AlCl₃, freestanding sheet, ε_biax = -1% in plane by PBE0@PBE -> calculated min. direct gap 7.901 eV